DFT results

At the HSE06 level, a (100)-oriented MoSi2-type Au₂Al surface (film thickness 6.7 Å) shows a theoretical band gap of 0.0 eV. When bulk Au2Al (phase not stated) is measured, the band gap is 0 eV (metallic, no gap).

At the PBEsol+DMFT level, a slab cut parallel to the (110) plane of RhPt₄ (approx. thickness: 9 Å, orientation: {210} (parent cubic basis)) shows a theoretical band gap of 0.0 eV.

At the r2SCAN+SOC level, a (110)-oriented Y₄RuPt₃ surface (P4/mmm, no. 123) (film thickness 7.3 Å) shows a theoretical band gap of 0.0 eV.

At the HISS level, a (100)-oriented IrZn₈ surface (I4/mmm, no. 139) (film thickness 8.1 Å) shows a theoretical band gap of 0.0 eV.